Relaxed structures from a DFT study of interstitial O near the interface of Hf0.5Zr0.5O2/SiO2 on Si(001)

They can include metastable forms and reference structures, such as a clean host or a free molecule. Learned potentials proposed many of the starting structures, and made any amorphous part.

A periodic cell (H4Hf17O131Si122Zr16, charge +1, net moment 1 μB), relaxed in r2SCAN:
290
Lattice="10.8885 0 0 0 10.8885 0 1.0861 -0.355 38.0228" pbc="T T T"
O 2.853 2.738 0.164
O 8.319 8.118 0.227
Si 4.03 3.866 0.281
Si 9.46 9.275 0.262
Si 1.587 1.741 0.405
Si 2.005 7.047 0.372
Si 4.109 9.388 0.404
Si 7.204 6.97 0.496
Si 7.513 1.804 0.553
Si 9.188 3.583 0.591
Si 0.245 8.149 1.547
Si 2.829 0.054 1.603
Si 8.481 0.027 1.716
Si 5.677 2.784 1.651
Si 3.028 5.465 1.73
Si 5.634 8.197 1.743
Si 8.316 5.381 1.798
Si 0.099 2.767 1.855
Si 4.274 1.376 2.962
Si 9.79 6.791 2.99
Si 1.535 9.533 2.99
Si 7.037 9.572 3.038
Si 1.563 4.154 3.065
Si 4.345 6.806 3.125
Si 9.784 1.295 3.191
Si 6.931 4.101 3.154
Si 5.631 0.025 4.38
Si 2.932 2.732 4.375
Si 8.35 2.704 4.445
Si 0.215 5.484 4.442
Si 2.913 8.19 4.388
Si 8.407 8.161 4.367
Si 5.647 5.463 4.533
Si 0.259 10.833 4.491
Si 1.61 1.364 5.782
Si 6.983 1.354 5.777
Si 4.255 4.073 5.795
Si 9.737 4.085 5.773
Si 1.572 6.838 5.776
Si 7.062 6.829 5.797
Si 4.29 9.539 5.757
Si 9.739 9.489 5.787
Si 8.364 -0.016 7.113
Si 0.217 2.718 7.133
Si 5.639 2.72 7.14
Si 2.912 5.46 7.134
Si 5.665 8.182 7.137
Si 2.954 0.01 7.161
Si 8.394 5.441 7.165
Si 0.207 8.149 7.164
Si 9.72 1.345 8.467
Si 4.317 1.369 8.522
Si 1.566 4.101 8.49
Si 7.003 4.07 8.494
Si 4.299 6.796 8.482
Si 9.748 6.795 8.534
Si 1.575 9.517 8.493
Si 7.031 9.533 8.502
Si 11.06 -0.034 9.831
Si 2.956 2.77 9.845
Si 5.696 0.011 9.873
Si 8.352 2.688 9.851
Si 5.647 5.431 9.862
Si 11.1 5.426 9.889
Si 2.954 8.164 9.854
Si 8.371 8.16 9.882
Si 1.565 1.363 11.077
Si 9.69 4.057 11.192
Si 1.594 6.802 11.212
Si 6.991 6.794 11.217
Si 4.356 9.515 11.191
Si 7.032 1.344 11.285
Si 4.32 4.089 11.275
Si 9.713 9.521 11.262
Si 2.967 0.062 12.412
Si 11.068 2.637 12.455
Si 8.332 5.421 12.574
Si 2.967 5.499 12.614
Si 5.683 8.162 12.629
Si 11.116 8.15 12.576
Si 8.338 -0.055 12.694
Si 5.682 2.713 12.665
Si 1.537 4.027 13.727
Si 1.674 9.576 13.75
Si 4.288 1.289 13.928
Si 9.79 1.296 13.937
Si 9.734 6.774 13.897
Si 7.012 4.094 14.047
Si 4.261 6.902 14.047
Si 7.008 9.464 14.137
Si 2.637 2.495 15.079
Si 10.932 5.163 15.087
Si 0.566 0.152 15.184
Si 8.726 2.929 15.218
Si 3.301 8.761 15.227
Si 5.116 10.388 15.243
Si 5.848 5.75 15.338
Si 8.253 7.817 15.413
O 1.571 1.369 15.591
O 9.84 4.058 15.677
O 7.067 6.751 15.754
H 0.82 5.818 16.16
O 3.077 3.274 16.426
O 8.177 2.138 16.533
H 5.398 -0.068 16.641
O 11.235 10.227 16.584
O 5.092 5.419 16.737
O 2.536 8.647 16.692
O 8.988 8.094 16.846
Si 1.324 9.337 17.556
O 6.449 3.53 17.82
Si 7.828 2.698 18.023
Si 2.567 3.351 17.969
O 1.043 3.957 18.011
O 10.01 5.9 17.983
Si 5.294 4.621 18.13
Si 9.807 7.505 18.132
O 11.275 8.186 18.183
O 9.194 3.467 18.482
O 2.616 1.881 18.61
O 3.805 4.185 18.638
Si 10.486 4.473 18.622
O 1.998 10.227 18.719
O 7.389 1.522 19.011
O 5.944 5.513 19.306
O 8.971 7.866 19.482
Si 2.045 0.723 19.574
O 11.413 1.167 19.933
O 6.537 10.107 20.019
O 10.763 4.676 20.187
Si 7.461 0.544 20.291
O 9.056 0.222 20.439
Si 6.38 5.158 20.831
O 2.913 0.573 20.92
Si 10.321 0.973 21.087
O 7.804 4.455 21.09
Si 9.189 8.022 21.088
Hf 5.925 8.815 21.365
O 5.279 4.134 21.475
O 6.358 6.651 21.497
O 10.426 8.9 21.477
O 7.054 1.207 21.697
O 3.254 5.737 21.735
Zr 9.729 4.47 21.805
O 9.251 6.537 21.771
O 10.019 2.386 21.894
O 4.057 8.237 21.865
O 7.854 8.604 21.931
O 2.871 3.122 22.246
Si 3.906 4.352 22.26
O 1.485 7.59 22.285
O 10.9 0.216 22.407
Si 2.99 7.163 22.439
O 5.317 10.318 22.632
Hf 3.156 0.99 22.839
O 11.336 4.769 23.161
Zr 11.476 9.16 23.179
Zr 7.645 6.712 23.251
O 2.504 9.939 23.34
Hf 6.575 0.873 23.594
O 4.899 1.96 23.647
O 1.571 1.773 23.755
O 6.516 5.076 23.847
O 3.876 4.587 23.917
O 5.83 7.654 23.945
Hf 10.419 1.538 23.979
O 8.411 2.038 24.022
O 8.902 4.997 23.952
O 9.393 7.727 24.03
O 3.366 7.193 24.106
Hf 1.878 3.78 24.196
Zr 4.406 9.206 24.184
Zr 10.573 5.994 24.792
O 0.764 7.813 24.821
O 10.589 10.641 24.843
O 8.238 7.888 24.892
O 6.257 10.174 24.942
Zr 7.565 3.683 25.047
Hf 5.08 5.975 24.994
O 3.708 0.332 25.115
O 10.995 3.094 25.289
O 1.472 5.426 25.549
O 6.616 1.704 25.599
Zr 4.576 2.255 25.788
O 2.714 2.991 25.948
O 5.639 4.065 25.952
Hf 2.228 7.319 26.12
O 3.749 8.775 26.124
O 6.695 6.36 26.392
O 3.844 6.034 26.588
O 9.699 6.148 26.571
O 8.636 9.809 26.732
Zr 6.817 -0.191 26.824
Hf 10.557 10.485 26.884
O 1.473 0.817 26.958
O 8.022 3.804 26.969
Hf 8.254 7.673 27.015
O 1.292 9.15 26.99
Zr 3.038 10.498 26.978
O 9.955 1.518 27.149
Hf 0.932 2.761 27.196
O 4.745 0.89 27.407
O 6.488 8.845 27.674
Zr 6.494 4.96 27.919
O 1.906 6.865 28.141
O 10.406 4.001 28.236
O 9.972 7.934 28.185
O 7.3 1.193 28.259
O 4.912 3.663 28.449
O 2.256 3.762 28.399
Hf 8.887 2.565 28.472
Zr 3.379 5.465 28.567
O 8.028 6.213 28.634
Hf 9.969 5.903 28.858
O 5.22 6.418 28.961
O 2.814 9.712 28.98
O 10.626 10.351 28.976
Zr 0.863 8.54 29.093
Zr 5.615 1.907 29.278
O 0.875 1.911 29.454
O 7.287 3.513 29.483
Hf 5.741 8.352 29.499
O 5.421 10.512 29.771
O 3.72 1.529 29.956
O 11.1 6.942 30.24
Hf 2.336 2.971 30.295
O 9.241 1.925 30.37
O 2.92 5.09 30.469
O 7.365 8.209 30.467
Hf 3.616 10.4 30.623
Zr 10.876 0.521 30.688
O 9.54 4.722 30.808
O 4.408 8.502 31.018
O 0.924 9.388 31.01
O 5.82 2.558 31.334
Zr 7.901 3.283 31.492
O 1.972 0.894 31.698
O 1.028 3.718 31.737
Si 10.56 4.544 32.041
Si 7.7 8.44 32.029
O 3.465 3.37 32.191
O 7.076 4.996 32.17
Hf 11.158 7.89 32.241
O 9.167 7.895 32.299
O 9.865 0.147 32.404
O 2.387 7.238 32.363
O 7.448 9.994 32.378
Si 4.817 2.623 32.615
Zr 2.499 5.2 32.559
O 7.768 1.742 32.74
O 11.203 5.843 32.742
O 3.204 9.864 32.812
O 6.502 7.641 32.878
Si 8.378 0.28 33.016
O 4.277 1.133 33.004
Si 2.755 0.505 33.091
O 9.741 3.626 33.147
O 4.727 5.983 33.063
Hf 4.047 7.983 33.062
Si 6.372 5.989 33.196
O 5.431 3.352 33.944
O 11.2 8.741 34.038
O 1.921 0.812 34.406
O 2.42 5.225 34.53
O 8.219 0.082 34.639
O 7.177 5.864 34.614
Si 9.968 3.463 34.801
O 3.399 7.648 34.931
O 11.494 2.913 35.156
O 8.782 2.528 35.346
O 3.474 2.578 35.435
O 9.63 4.931 35.377
O 9.252 7.489 35.352
Si 1.943 1.992 35.522
Si 5.1 2.834 35.463
Si 2.43 6.483 35.541
Si 10.75 8.158 35.458
Si 7.793 1.269 35.642
O 6.183 1.609 35.634
Si 8.481 6.08 35.562
O 11.813 7.006 35.86
O 5.427 3.843 36.712
O 10.796 9.251 36.7
O 1.851 1.301 36.993
O 2.864 5.895 37.003
O 8.148 0.799 37.144
O 7.866 6.005 37.07
H 5.844 9.598 37.215
H 10.774 3.663 37.295
O 4.112 7.894 37.975

A periodic cell (H4Hf17O131Si122Zr16, charge -2), relaxed in r2SCAN:
290
Lattice="10.8885 0 0 0 10.8885 0 1.0861 -0.355 38.0228" pbc="T T T"
O 2.873 2.737 0.185
O 8.333 8.123 0.228
Si 9.48 9.276 0.25
Si 4.052 3.865 0.287
Si 1.609 1.737 0.422
Si 2.023 7.053 0.367
Si 4.127 9.398 0.426
Si 7.216 6.974 0.492
Si 7.527 1.801 0.56
Si 9.202 3.583 0.607
Si 0.26 8.153 1.535
Si 2.845 0.059 1.621
Si 8.504 0.026 1.711
Si 5.695 2.788 1.653
Si 3.044 5.471 1.722
Si 5.653 8.198 1.749
Si 8.325 5.388 1.798
Si 0.117 2.766 1.862
Si 4.293 1.384 2.98
Si 9.804 6.799 2.995
Si 1.546 9.531 2.999
Si 7.055 9.578 3.047
Si 1.579 4.162 3.073
Si 4.358 6.808 3.132
Si 9.798 1.296 3.198
Si 6.945 4.106 3.163
Si 5.647 0.028 4.387
Si 2.945 2.741 4.38
Si 8.364 2.706 4.447
Si 0.23 5.492 4.443
Si 2.927 8.191 4.391
Si 8.421 8.168 4.371
Si 5.66 5.468 4.538
Si 0.272 10.836 4.495
Si 1.622 1.371 5.792
Si 6.997 1.362 5.79
Si 4.267 4.082 5.809
Si 9.75 4.091 5.78
Si 1.584 6.845 5.788
Si 7.074 6.837 5.809
Si 4.301 9.542 5.768
Si 9.751 9.497 5.801
Si 8.377 -0.006 7.123
Si 0.228 2.725 7.139
Si 5.65 2.728 7.146
Si 2.923 5.47 7.144
Si 5.675 8.188 7.145
Si 2.965 0.015 7.165
Si 8.406 5.447 7.169
Si 0.219 8.156 7.171
Si 4.327 1.376 8.532
Si 9.73 1.358 8.489
Si 1.575 4.11 8.502
Si 7.014 4.079 8.508
Si 4.309 6.806 8.505
Si 9.758 6.801 8.546
Si 1.583 9.525 8.508
Si 7.041 9.542 8.514
Si 11.069 -0.027 9.843
Si 2.968 2.779 9.848
Si 5.705 0.021 9.879
Si 8.359 2.703 9.867
Si 5.662 5.439 9.876
Si 11.106 5.433 9.898
Si 2.961 8.175 9.87
Si 8.379 8.167 9.887
Si 1.574 1.375 11.087
Si 9.693 4.077 11.22
Si 1.595 6.81 11.23
Si 7.006 6.804 11.241
Si 4.366 9.532 11.211
Si 7.033 1.355 11.303
Si 4.331 4.095 11.288
Si 9.715 9.525 11.278
Si 2.981 0.084 12.418
Si 11.072 2.644 12.453
Si 8.345 5.448 12.61
Si 2.976 5.502 12.618
Si 5.692 8.172 12.641
Si 11.115 8.157 12.592
Si 8.334 -0.052 12.705
Si 5.687 2.723 12.687
Si 1.541 4.032 13.73
Si 1.681 9.592 13.743
Si 9.79 1.304 13.937
Si 4.283 1.307 13.964
Si 9.741 6.806 13.963
Si 7.017 4.11 14.074
Si 4.271 6.904 14.055
Si 7.006 9.471 14.169
Si 2.62 2.509 15.107
Si 10.953 5.171 15.102
Si 0.559 0.151 15.169
Si 8.736 2.934 15.22
Si 3.284 8.749 15.222
Si 5.098 10.385 15.26
Si 5.843 5.759 15.362
Si 8.247 7.848 15.49
O 1.56 1.366 15.59
O 9.864 4.053 15.655
O 7.062 6.764 15.777
H 0.88 5.794 16.163
O 8.191 2.135 16.524
O 3.007 3.301 16.457
O 11.215 10.206 16.552
H 5.379 -0.079 16.659
O 2.48 8.589 16.659
O 5.07 5.443 16.752
O 8.916 8.148 16.949
Si 1.306 9.332 17.544
O 6.386 3.492 17.733
O 10.004 5.939 17.884
Si 7.795 2.713 18.007
Si 2.508 3.373 18.015
O 0.987 3.98 18.064
Si 5.274 4.601 18.13
Si 9.783 7.513 18.203
O 11.237 8.23 18.22
O 9.103 3.584 18.425
O 2.565 1.905 18.645
O 3.776 4.205 18.643
O 2.057 10.239 18.633
Si 10.423 4.545 18.654
O 7.331 1.519 18.956
O 5.999 5.444 19.294
Si 1.974 0.702 19.56
O 9.009 7.734 19.613
O 11.311 1.025 19.809
O 6.436 10.065 19.905
Si 7.411 0.471 20.192
O 10.682 4.905 20.177
O 8.967 0.019 20.258
O 2.804 0.545 20.917
Si 10.095 1.036 20.881
Si 6.316 5.209 20.873
O 9.451 2.496 21
Si 9.207 8.034 21.216
Hf 5.911 8.837 21.347
O 7.757 4.741 21.369
O 5.205 4.164 21.458
O 6.193 6.72 21.471
O 10.376 9.025 21.517
O 7.024 1.106 21.618
O 3.199 5.764 21.726
Zr 9.819 4.34 21.868
O 4.079 8.249 21.953
O 7.812 8.588 21.964
O 9.367 6.661 22.1
O 2.803 3.12 22.187
O 1.516 7.78 22.168
O 10.644 0.459 22.327
Si 3.822 4.358 22.255
Si 2.942 7.192 22.432
O 5.297 10.325 22.609
Hf 3.162 1.037 22.827
O 11.006 3.031 22.842
Zr 11.531 9.338 23.12
O 11.44 5.296 23.163
Zr 7.578 6.558 23.213
O 2.559 9.981 23.338
Hf 6.578 0.857 23.534
O 4.909 1.986 23.588
O 8.416 1.997 23.949
O 3.79 4.565 23.907
O 6.449 4.986 23.878
O 1.736 1.639 23.981
O 8.898 4.863 23.951
O 5.838 7.58 24.034
Hf 10.449 1.584 24.051
Hf 1.634 3.82 24.099
O 3.286 7.192 24.103
Zr 4.418 9.184 24.168
Zr 10.425 6.157 24.687
O 11.473 7.939 24.704
O 8.628 7.457 24.763
O 6.336 10.131 24.849
O 10.719 10.574 24.801
Zr 7.545 3.623 25.032
Hf 5.005 5.926 25.002
O 3.835 0.285 25.131
O 10.991 3.14 25.395
O 6.59 1.689 25.543
O 1.321 5.524 25.565
Zr 4.488 2.289 25.696
O 2.681 3.076 25.966
O 5.596 4.037 26.007
Hf 2.121 7.315 26.046
O 3.718 8.756 26.096
O 6.657 6.322 26.38
O 8.629 9.767 26.546
O 3.761 6.047 26.571
O 9.732 6.071 26.644
Zr 6.845 -0.201 26.729
Hf 8.279 7.599 26.762
Hf 10.55 10.423 26.808
O 1.479 0.796 26.948
Zr 3.059 10.493 26.948
O 7.999 3.766 26.961
O 1.295 9.134 26.953
O 9.93 1.459 27.075
Hf 0.973 2.753 27.196
O 4.69 0.991 27.408
O 6.488 8.868 27.606
Zr 6.492 4.956 27.925
O 1.873 6.885 28.129
O 9.965 7.986 28.081
O 7.283 1.152 28.22
O 10.391 3.948 28.267
Hf 8.89 2.519 28.409
O 2.244 3.803 28.427
O 4.893 3.73 28.557
Zr 3.361 5.515 28.552
O 8.016 6.195 28.614
Hf 9.952 5.908 28.743
O 5.203 6.462 28.93
O 10.623 10.369 28.944
Zr 11.713 8.538 29.041
O 2.8 9.711 28.956
Zr 5.598 1.905 29.217
Hf 5.784 8.379 29.431
O 0.919 1.896 29.466
O 7.296 3.466 29.459
O 5.404 10.502 29.728
O 3.732 1.522 29.988
O 11.027 6.965 30.206
O 9.241 1.879 30.334
Hf 2.368 2.986 30.283
O 7.388 8.245 30.45
O 2.909 5.133 30.481
Hf 3.605 10.381 30.59
Zr 10.883 0.514 30.65
O 9.534 4.662 30.843
O 4.438 8.499 30.994
O 0.932 9.381 30.984
O 5.844 2.523 31.333
Zr 7.918 3.257 31.44
O 1.986 0.874 31.713
O 1.056 3.698 31.746
Si 10.577 4.513 32.046
Si 7.708 8.45 32.012
O 3.502 3.385 32.181
O 7.086 4.969 32.165
Hf 11.155 7.876 32.184
O 9.166 7.9 32.312
O 9.886 0.129 32.398
O 2.394 7.242 32.351
O 7.452 9.997 32.398
Zr 2.51 5.2 32.535
Si 4.844 2.619 32.605
O 11.219 5.833 32.717
O 7.811 1.75 32.753
O 3.244 9.861 32.817
O 6.516 7.631 32.856
Si 8.407 0.281 33.01
O 4.288 1.151 33.049
Hf 4.071 7.978 33.01
Si 2.779 0.497 33.09
O 4.748 5.975 33.06
O 9.8 3.604 33.189
Si 6.393 5.978 33.175
O 5.45 3.35 33.947
O 11.218 8.72 34.013
O 1.951 0.798 34.42
O 2.437 5.227 34.527
O 8.255 0.084 34.644
O 7.208 5.864 34.599
Si 10.005 3.458 34.825
O 3.436 7.655 34.914
O 11.526 2.902 35.205
O 8.819 2.527 35.388
O 9.655 4.925 35.409
O 9.281 7.482 35.359
Si 10.781 8.154 35.435
Si 1.975 1.973 35.535
O 3.501 2.57 35.465
Si 5.125 2.829 35.459
Si 2.467 6.494 35.52
Si 7.824 1.267 35.644
O 6.214 1.608 35.642
Si 8.504 6.076 35.555
O 11.852 7.019 35.868
O 5.451 3.834 36.719
O 10.811 9.249 36.688
O 1.884 1.277 37.01
O 2.902 5.91 36.993
O 7.875 6.015 37.066
O 8.163 0.789 37.154
H 5.866 9.616 37.244
H 10.795 3.666 37.316
O 4.128 7.909 37.987

A periodic cell (H4Hf17O131Si122Zr16, charge -1, net moment 1 μB), relaxed in r2SCAN:
290
Lattice="10.8885 0 0 0 10.8885 0 1.0861 -0.355 38.0228" pbc="T T T"
O 2.871 2.743 0.208
Si 9.48 9.278 0.238
Si 4.051 3.869 0.275
O 8.333 8.128 0.252
Si 1.606 1.74 0.414
Si 2.024 7.052 0.351
Si 4.131 9.401 0.414
Si 7.529 1.804 0.545
Si 7.218 6.973 0.483
Si 9.207 3.587 0.595
Si 0.263 8.153 1.536
Si 2.849 0.061 1.62
Si 8.505 0.03 1.71
Si 5.698 2.79 1.653
Si 3.044 5.473 1.724
Si 5.654 8.2 1.747
Si 8.329 5.386 1.798
Si 0.114 2.769 1.863
Si 4.294 1.386 2.973
Si 9.806 6.8 2.989
Si 1.548 9.534 2.993
Si 7.057 9.58 3.04
Si 1.58 4.163 3.067
Si 4.357 6.812 3.127
Si 9.796 1.299 3.196
Si 6.947 4.108 3.159
Si 5.649 0.031 4.388
Si 2.947 2.742 4.383
Si 0.23 5.492 4.444
Si 2.927 8.194 4.394
Si 8.423 8.169 4.372
Si 8.364 2.71 4.451
Si 5.659 5.47 4.537
Si 0.273 10.837 4.495
Si 1.621 1.372 5.789
Si 6.997 1.363 5.789
Si 4.268 4.084 5.806
Si 9.751 4.093 5.78
Si 1.585 6.845 5.786
Si 7.073 6.838 5.805
Si 4.303 9.546 5.765
Si 9.753 9.498 5.798
Si 8.377 -0.006 7.127
Si 0.228 2.726 7.144
Si 2.924 5.47 7.148
Si 5.676 8.19 7.148
Si 2.965 0.017 7.168
Si 5.651 2.729 7.151
Si 8.406 5.448 7.172
Si 0.22 8.157 7.174
Si 4.327 1.377 8.531
Si 9.73 1.359 8.489
Si 1.575 4.111 8.502
Si 7.014 4.081 8.509
Si 4.31 6.807 8.504
Si 9.758 6.803 8.544
Si 1.584 9.526 8.507
Si 7.041 9.542 8.514
Si 11.069 -0.027 9.849
Si 5.705 0.022 9.885
Si 8.359 2.703 9.876
Si 2.967 2.779 9.855
Si 5.663 5.44 9.883
Si 11.107 5.435 9.903
Si 2.962 8.177 9.875
Si 8.379 8.167 9.894
Si 1.575 1.374 11.09
Si 9.694 4.079 11.22
Si 1.596 6.811 11.23
Si 7.007 6.805 11.245
Si 4.368 9.53 11.212
Si 7.032 1.355 11.307
Si 4.332 4.095 11.291
Si 9.715 9.525 11.28
Si 2.981 0.084 12.431
Si 11.073 2.645 12.465
Si 8.347 5.447 12.623
Si 2.975 5.504 12.624
Si 11.113 8.155 12.601
Si 8.332 -0.053 12.713
Si 5.687 2.724 12.698
Si 5.694 8.174 12.652
Si 1.539 4.039 13.733
Si 1.682 9.587 13.745
Si 9.79 1.301 13.938
Si 4.285 1.307 13.972
Si 9.744 6.805 13.97
Si 7.018 4.109 14.079
Si 4.268 6.907 14.055
Si 7.005 9.473 14.176
Si 2.617 2.516 15.119
Si 10.958 5.174 15.123
Si 0.559 0.147 15.186
Si 8.736 2.929 15.241
Si 3.283 8.749 15.239
Si 5.101 10.391 15.278
Si 5.84 5.76 15.379
Si 8.251 7.849 15.506
O 1.557 1.368 15.58
O 9.868 4.048 15.649
O 7.064 6.764 15.769
H 0.891 5.795 16.179
O 8.188 2.127 16.533
O 2.999 3.312 16.46
O 11.221 10.197 16.556
H 5.39 -0.073 16.675
O 2.476 8.578 16.663
O 5.06 5.451 16.759
O 8.92 8.151 16.954
Si 1.308 9.326 17.563
O 6.386 3.504 17.712
O 10.002 5.938 17.872
Si 7.786 2.717 18.02
Si 2.503 3.374 18.026
O 0.982 3.98 18.062
Si 5.273 4.603 18.14
Si 9.782 7.508 18.217
O 11.237 8.224 18.226
O 9.099 3.589 18.413
O 2.564 1.899 18.632
O 3.774 4.204 18.644
O 2.071 10.237 18.631
Si 10.418 4.548 18.662
O 7.306 1.532 18.965
O 6.003 5.445 19.294
Si 1.981 0.701 19.566
O 9.001 7.73 19.614
O 11.317 1.016 19.801
O 6.436 10.063 19.899
O 8.969 0.027 20.231
Si 7.41 0.468 20.193
O 10.679 4.922 20.175
O 2.816 0.548 20.915
Si 10.095 1.038 20.872
Si 6.321 5.209 20.878
O 9.46 2.503 20.977
Si 9.203 8.036 21.221
O 7.762 4.726 21.352
Hf 5.91 8.84 21.351
O 5.204 4.166 21.454
O 6.205 6.722 21.469
O 10.379 9.025 21.503
O 7.036 1.095 21.622
O 3.198 5.763 21.721
Zr 9.816 4.343 21.871
O 4.08 8.246 21.945
O 7.814 8.599 21.967
O 9.36 6.662 22.099
O 2.804 3.118 22.182
O 1.515 7.779 22.162
O 10.634 0.459 22.318
Si 3.821 4.358 22.253
Si 2.941 7.191 22.427
O 5.292 10.328 22.608
Hf 3.165 1.036 22.833
O 11.002 3.029 22.835
Zr 11.529 9.335 23.115
O 11.436 5.296 23.16
Zr 7.577 6.567 23.225
O 2.555 9.98 23.332
Hf 6.578 0.856 23.539
O 4.911 1.989 23.589
O 8.414 2.001 23.945
O 3.788 4.566 23.903
O 8.896 4.865 23.948
O 6.448 4.989 23.872
O 1.731 1.638 23.975
Hf 10.445 1.583 24.046
O 5.836 7.583 24.031
Hf 1.631 3.82 24.094
O 3.285 7.193 24.098
Zr 4.414 9.185 24.167
Zr 10.425 6.155 24.689
O 11.473 7.938 24.698
O 8.631 7.461 24.766
O 6.332 10.13 24.849
O 10.716 10.573 24.794
Zr 7.543 3.624 25.029
Hf 5.002 5.925 24.998
O 3.829 0.288 25.123
O 10.987 3.142 25.388
O 6.591 1.688 25.545
O 1.322 5.523 25.562
Zr 4.487 2.29 25.696
O 2.679 3.075 25.96
O 5.595 4.038 26.001
Hf 2.119 7.316 26.042
O 3.716 8.757 26.094
O 6.657 6.32 26.376
O 8.629 9.766 26.545
O 3.76 6.048 26.569
O 9.73 6.068 26.644
Zr 6.845 -0.205 26.73
Hf 8.277 7.599 26.765
Hf 10.548 10.426 26.801
O 1.476 0.798 26.944
O 1.29 9.133 26.947
Zr 3.055 10.494 26.944
O 7.996 3.764 26.959
O 9.927 1.461 27.068
Hf 0.969 2.755 27.188
O 4.686 0.988 27.404
O 6.492 8.861 27.606
Zr 6.489 4.956 27.921
O 1.869 6.883 28.125
O 9.961 7.981 28.084
O 7.28 1.149 28.22
O 10.388 3.944 28.267
Hf 8.886 2.517 28.405
O 2.241 3.801 28.424
Zr 3.357 5.515 28.546
O 4.889 3.725 28.552
O 8.013 6.192 28.614
Hf 9.948 5.904 28.741
O 5.199 6.459 28.928
O 2.795 9.709 28.95
O 10.62 10.367 28.939
Zr 11.71 8.537 29.034
Zr 5.594 1.902 29.211
Hf 5.784 8.375 29.429
O 0.916 1.893 29.466
O 7.292 3.463 29.458
O 5.398 10.493 29.722
O 3.73 1.517 29.99
O 11.026 6.962 30.208
O 9.236 1.876 30.334
Hf 2.366 2.982 30.278
O 2.906 5.132 30.479
O 7.387 8.243 30.45
Zr 10.88 0.511 30.645
Hf 3.6 10.376 30.583
O 9.53 4.657 30.846
O 4.435 8.494 30.994
O 0.932 9.379 30.98
O 5.845 2.514 31.333
Zr 7.916 3.251 31.434
O 1.985 0.871 31.714
O 1.056 3.697 31.745
Si 10.577 4.511 32.044
Si 7.707 8.449 32.011
O 3.503 3.384 32.178
O 7.086 4.963 32.168
Hf 11.152 7.872 32.172
O 9.165 7.901 32.319
O 9.886 0.126 32.398
O 2.391 7.241 32.353
O 7.449 9.996 32.401
Zr 2.508 5.199 32.525
Si 4.842 2.616 32.599
O 11.217 5.83 32.718
O 7.812 1.751 32.764
O 3.247 9.859 32.82
O 6.515 7.628 32.856
Si 8.407 0.279 33.006
Hf 4.072 7.977 33.001
Si 2.779 0.494 33.088
O 4.285 1.154 33.062
O 4.746 5.973 33.061
O 9.805 3.601 33.193
Si 6.391 5.976 33.171
O 5.448 3.35 33.944
O 11.224 8.714 34.01
O 1.95 0.797 34.422
O 2.431 5.221 34.526
O 8.258 0.08 34.645
O 7.207 5.864 34.6
Si 10.007 3.456 34.822
O 3.439 7.653 34.918
O 11.526 2.902 35.218
O 8.826 2.526 35.402
Si 5.125 2.826 35.449
O 9.655 4.921 35.416
O 9.284 7.48 35.371
Si 10.787 8.149 35.427
Si 1.975 1.973 35.528
O 3.502 2.567 35.481
Si 8.505 6.074 35.546
Si 2.467 6.491 35.508
Si 7.825 1.266 35.634
O 6.216 1.611 35.65
O 11.857 7.022 35.884
O 5.449 3.833 36.716
O 10.81 9.249 36.685
O 1.882 1.277 37.012
O 2.906 5.904 36.989
O 7.877 6.014 37.065
O 8.157 0.784 37.152
H 5.868 9.618 37.233
H 10.813 3.682 37.315
O 4.13 7.911 37.995
